First-principles data

Within transition-state theory on RPBE with PBEsol's prefactor, a single zinc adatom at the B-type step edge, with its triangular microfacet, on rhodium (111) (remark: the same calculation in r2SCAN+rVV10 missed its lab check on barriers) is found to have an edge-diffusion jump rate per path along the base of the step at 25 °C of 3.5e+07 s⁻¹, an edge-diffusion jump rate per path along the base of the step at 100 °C of 3.2e+08 s⁻¹, an edge-diffusion jump rate per path along the base of the step at 250 °C of 4e+09 s⁻¹ and an edge-diffusion jump rate per path along the base of the step at 400 °C of 1.6e+10 s⁻¹.
the reaction cyclo[CCHCHCHCH]* → cyclo[CCCHCHCH]* + H* on Al/Cu-terminated η2-CuAl(001) (axes b < c < a) was studied in harmonic transition-state theory on rev-vdW-DF2 (remark: this method missed its lab check on barriers), where its log10 k_fwd (s⁻¹) at 200 °C equals -4.1, its log10 k_fwd (s⁻¹) at 300 °C equals -1.1, its log10 k_fwd (s⁻¹) at 400 °C equals 1.0 and its log10 k_b (s⁻¹ per site, unit coverages) at 300 °C equals 1.2.
Se_Si-B_Si in silicon (net spin 0 μB at charge +1 and 1 μB at charge 0) was studied in DD-r2SCAN (remark: such barriers missed their lab check, and real ones can be far lower), where its Marcus barrier for electron capture in charge state +1 equals 0.85 eV.
Within r2SCAN+rVV10//rev-vdW-DF2, the dissociation of adsorbed HfI2 into adsorbed HfI and I on the Hf/N-terminated HfN(100) surface (remark: this method puts whole depositions too far uphill) is found to have a reaction energy at infinite separation of the adsorbed species of 0.54 eV.
Within harmonic transition-state theory on optB88-vdW//rev-vdW-DF2, the reaction Cu(hfac)(cod)* → Cu(cyclo[CH2CH2CHCHCH2CHCHCH])(hfac)* + H* on Al-terminated θ-CuAl2(001) precovered with 1.6 CH3CH(CH2)CH3 per nm² (1.83 nm² cell, cod: 1,5-cyclooctadiene, hfac: hexafluoroacetylacetonate) (remark: the same calculation in rev-vdW-DF2 missed its lab check on clean surfaces' barriers; the layer has a lower arrangement that the search missed; may be too fast, as any rise to the separated fragments isn't counted) is found to have a log10 of the reactive uptake coefficient at 300 °C, excluding site blocking by the layer of 0.0.
the reaction H2* → 2 H* on Si-terminated TaSi2(10-12) precovered with 9.2 Cl per nm² (1.53 nm² cell) was studied in r2SCAN+rVV10//rev-vdW-DF2 (remark: the same calculation in rev-vdW-DF2 missed its lab check on clean surfaces' barriers; the layer has a lower arrangement that the search missed; the surface itself rearranges; counts from the reactant's rearranged layer; the top may be too high, as its layer is in a higher form than the reactant's; may include a further rebuilding of the surface; the layer is metastable; getting through the layer probably has a higher barrier; the clean surface's value is doubtful; it binds differently on the clean surface), where its ΔΔE_TS (covered − clean, each vs. gas phase) equals -0.23 eV.
A B_i center in gallium phosphide (charge +1) was studied in PBEsol (remark: from a small supercell, whose images affect the defect strongly), where its nearest-neighbor B–P distance (2 P atoms) equals 1.87 Å, its spring constant along the B–P axis for each of the 2 nearest P atoms equals 13.7 eV/Å², its d_NN(B–Ga) equals 1.98 Å and its bond-stretching force constant k between B and its nearest Ga neighbor equals 12.9 eV/Å².
Within r2SCAN, a Ga atom (bonded to 6 O at 1.91 to 2.10 Å) in amorphous Ga2O3 (defect-free, quenched sample 5) (remark: such values missed their lab check; a learned potential made the glass) is found to have a ⁷¹Ga quadrupolar coupling constant C_Q of 8.5 MHz and an asymmetry parameter η of the electric field gradient tensor of 0.73.
Within r2SCAN, the antipolar Pbca phase of ZrO2 with Ba substituted on 6.25% of the cation sites and 3.12% of the O sites vacant for charge compensation (clamped to the polar phase's (111) plane at 0% biaxial strain, in its own lowest orientation, one quasi-random Zr30Ba2O62 cell) (remark: not checked against measurements) is found to have a smallest pseudocubic lattice constant of 5.050 Å, a pseudocubic lattice parameter b_pc, with a_pc ≤ b_pc ≤ c_pc of 5.174 Å and a maximum pseudocubic lattice parameter of 5.328 Å.
the reaction CoCp(CO)2* → Co(cyclo[CCHCHCHCH])(CO)2* + H* on Co/Si-terminated CoSi(100) precovered with 20.5 Co per nm² (1.56 nm² cell) was studied in RPBE//rev-vdW-DF2 (remark: may include the slab's own magnetism), where its TS energy vs. gas-phase reactant equals 0.22 eV.
Within HSE06, Ag on Ge's site in zinc-blende GeSi (space group F-43m) (ordered model, charge -1) (remark: rough, as its electronic state depends on the k-points) is found to have a nearest-neighbor Ag–Si distance (4 Si atoms) of 2.41 Å.
Within ωB97M-V/SMD//B3LYP-D4, the first intermediate in the aqueous cleavage of the Si-N bond of Si(NH2)2(OH)-NH2 (a cluster model of silicon nitride) by H3PO4 with H3O⁺ (3 further explicit waters, etchant at 1 mol/L, its parts already together, associative path; at this point: adduct) is found to have a Si-N Wiberg bond order (bond to the leaving group) of 0.45, a net atomic charge of the silicon centre from intrinsic atomic orbitals of 1.80 e and an IAO atomic charge on the departing N atom of -0.76 e.
Within binary-encounter-Bethe (BEB) theory on G0W0 levels//ωB97X-D3(BJ), gaseous Ta(NtBu)Br (name: bromo(tert-butylimido)tantalum) (remark: not checked against measurements; a ground state's spin is unsure; spin-contaminated) is found to have an electron-impact ionization rate constant (Maxwellian EEDF, T_e = 2 eV) of 1.4e-15 m³/s, an electron-impact ionization rate constant (Maxwellian EEDF, T_e = 3 eV) of 8.2e-15 m³/s, an electron-impact ionization rate constant (Maxwellian EEDF, T_e = 5 eV) of 4.3e-14 m³/s and an electron-impact ionization rate constant (Maxwellian EEDF, T_e = 10 eV) of 1.9e-13 m³/s.
Within RPBE on r2SCAN geometries, an extra Pd atom in amorphous Ru50Zr50 (relaxed from the largest voids, mean over sites) (remark: not checked against measurements; a learned potential made the glass) is found to have a heat of solution relative to bulk Pd of -0.65 eV and an E_sol(TS) of the lowest-barrier hop, ref. bulk Pd of 0.37 eV.
aluminum antimonide (space group F-43m) (in shear on (111) along [11-2], other stresses relaxed) was studied in RPBE (remark: the same calculation in r2SCAN missed its lab check), where its ideal shear strength (ISS) taken as the first peak in true stress equals 3.80 GPa.
Within HISS + transition-state theory with r2SCAN prefactors, interstitial H in amorphous Ga-Zn oxide (Ga:Zn = 1:2) (156-atom sample no. 3) (remark: a learned potential made the glass; the activation energy is too high, to judge by measurements) is found to have a lg(D / cm² s⁻¹) at 100 °C for q = +1 of -21.8, a lg(D / cm² s⁻¹) at 200 °C for q = +1 of -17.4, a lg(D / cm² s⁻¹) at 300 °C for q = +1 of -14.5 and a lg(D / cm² s⁻¹) at 400 °C for q = +1 of -12.5.
Within harmonic transition-state theory on rev-vdW-DF2, SiCl2SiCl3* decomposition to SiCl3* and SiCl2* over the Si-terminated (210) facet of HfSi (lattice parameters ordered b < c < a) (remark: this method missed its lab check on barriers; the saddle is mainly another motion than the bond's breaking; further bonds break past the saddle) is found to have a log10 k_fwd (s⁻¹) at 200 °C of 5.1, a log10 k_fwd (s⁻¹) at 300 °C of 6.6, a log10 k_fwd (s⁻¹) at 400 °C of 7.7 and a log10 k_b (s⁻¹ per site, unit coverages) at 300 °C of -0.7.
Within HISS, O vacancy with 2 added F atoms near the amorphous HfO2/amorphous Al2O3 interface (0.1 Å into the amorphous Al2O3 from interface 1) (remark: one site in one model; a metastable level in HSE06; includes a wider rearrangement of the stack; its depth differs with its charge; the same calculation in HSE06 missed its lab check) is found to have a (+1/0) charge transition level above the VBM of amorphous HfO2 of 1.64 eV.
Within r2SCAN, a Zn atom (bonded to 5 O at 1.99 to 2.27 Å) in amorphous 3:2:1 indium-gallium-zinc oxide (defect-free, quenched sample 3) (remark: such values missed their lab check; a learned potential made the glass) is found to have an electric quadrupole interaction constant C_Q(⁶⁷Zn) of 7.8 MHz and an asymmetry parameter η of the electric field gradient tensor of 0.81.
N_C-Be_C in cubic diamond (carbon) (in its lowest form at each charge) was studied in r2SCAN, where its relaxation volume for q = +1, E_F at the VBM equals 3.6 Å3, its relaxation volume for q = +1, E_F at the CBM equals 4.4 Å3, its formation energy shift per percent of tensile biaxial (001) strain, q = +1, at E_F = E_V equals -181 meV/%, its dE_f/dε for uniaxial stress ∥ [110] (ε > 0 in tension, q = +1, E_F = E_VBM, min. over orientations) equals -113 meV/% and its strain coefficient of the formation energy (tension positive) for uniaxial loading along [110] with free lateral relaxation, most positive over orientations, charge +1, Fermi level at E_V equals -66 meV/%.
the aqueous cleavage of the Zr-O bond of Zr(OH)3-OZr(OH)3 (a cluster model of ZrO2) by HO2⁻ (keeping its O-O bond) (3 further explicit waters, etchant at 1 mol/L, a path on which the metal first binds the new group) was studied in LC-ωPBE-D3(BJ)/SMD//B3LYP-D4 (remark: this method missed its lab check; in ωB97M-V/SMD it lies below a neighboring minimum, so is no barrier from that side; includes the metal's uptake of water; the metal may hold too few waters; forms with a further bridge, which can be much lower, were left out), where its Gibbs free energy of the second transition state (H transfer) relative to the separated reactants at 25 °C equals -121.2 kJ mol⁻¹.
A surface Zn atom (bonded to 3 O, and to S of the adsorbate; 1.3 Å below the adsorbate-free surface's top heavy atom) beside intact adsorbed EtSH on hydroxylated wurtzite ZnO(0001) with a bridging OH density of 5.6 × 10¹⁴ cm⁻² (coverage 0.92 per nm²) was studied in HSE06 ΔSCF on r2SCAN+rVV10 geometries (remark: its lab check passed, but had no case like this; the slab has an unscreened polarization field; the slab's own field lowers the top's lines by roughly 0.2 eV against the substrate's; its calibration, in a metal, may not carry over; at best metastable, as a reacted form is lower; a bond of the surface opens), where its Zn 2p3/2 core-level binding energy (CLBE, from the surface's pre-adsorption vacuum level, aligned to one measured peak) equals 1024.52 eV.
Within BEEF-vdW on rev-vdW-DF2 geometries, an ordered monolayer of the phosphonic acid C8H19O3P (R-PO(OH)2 → RPO3H* + H*, R = octyl, H* on a surface anion) on bare tetragonal SrTiO3(001), TiO2-ended (remark: this kind of calculation missed its lab check; at one density or more, a proton has passed between the heads, so the equation gives their average form) is found to have an energetically most favorable coverage on a per-molecule basis (out of 2.2, 3.3 and 4.95) of 3.30 molecules/nm².
a perovskite-type SrTiO3/SrHfO3 superlattice with (110) interfaces (3 and 1 cation planes in turn, stress-free, space group P21, pseudocubic axes a ≤ b) was studied in PBEsol (remark: not checked against measurements; omits the quantum motion that keeps real SrTiO3 non-polar), where its average polar shift of Ti in the a direction equals 0.000 Å, its mean polar off-centring of titanium along the b axis equals 0.000 Å and its mean Ti polar displacement along the c axis equals 0.135 Å.